DFT results

compound  symmetry  system  functional  remark  result  experiment
hexagonal Zr3RhGa3Ge2  P-62m, No. 189  -  DFT (PBEsol)  -  energy of formation -0.70 eV/atom  -
orthorhombic La3As2Se  Immm, No. 71  on the lattice of La3As2S  hybrid DFT (HSE06)  -  lowest optical phonon at the zone centre (negative if imaginary) 88.24 cm⁻¹  -
MgCoGe  P4/nmm  -  DFT (PBEsol)  -  lowest optical phonon at the zone centre (negative if imaginary) 141.9 cm⁻¹  -
Ir3Pb2Al  P4/mmm  -  r2SCAN+SOC  -  density of states within about 0.2 eV of the Fermi level 0.388 states/eV per atom  -
orthorhombic Ca2PdSi  Amm2, No. 38  -  PET-OMAD-S (machine-learned potential)  without LO-TO splitting  top optical phonon 337 cm-1  -
tetragonal TiWCu  P4/nmm, No. 129  +1.2% biaxial strain in the (110) plane  DFT (r2SCAN)  -  strain normal to the (110) plane -0.940 %  -
Y5Co4Cu  P4/mmm  -  DFT (r2SCAN)  -  lowest optical phonon at the zone centre (negative if imaginary) 47.93 cm⁻¹  -
BaMgCu2V2O8  P-3  -  PET-OMAD-S (machine-learned potential)  -  bulk modulus 108 GPa  -
FeAu  P4/nmm  -  PET-OMat-S (machine-learned potential)  without LO-TO splitting  top optical phonon 218 cm-1  -
tetragonal PdPt3  I4/mmm, No. 139  -  EAM (force field)  -  volume 14.9 Å³/atom  -
tetragonal SrAl2GaSi  I4mm, No. 107  -  r2SCAN+SOC  -  density of states within about 0.2 eV of the Fermi level 0.433 states/eV per atom  -
hexagonal BaSrMg4Ag6  P6/mmm, No. 191  +4.5% biaxial strain in the (10-10) plane, other dimensions held  hybrid DFT (HSE06)  -  density of states within about 0.4 eV of the Fermi level 0.408 states/eV per atom  -
Zr4Ta  P-1  -  vdW-DF3-opt1  -  density of states within about 0.4 eV of the Fermi level 1.569 states/eV per atom  -
Zn2SiO4  I-42m  -  AM05  -  energy of formation -2.06 eV/atom  Zn2SiO4 (R-3): formation enthalpy = -1636.7 kJ/mol (298 K)
rhombohedral SrPdCl6  R-3, No. 148  -  PET-MAD-S 1.6+D3(BJ) (machine-learned potential)  -  energy of formation -1.42 eV/atom  -
BeZnS2  I-42d  -  mBJ  -  mean electron mass 0.44 m_e  -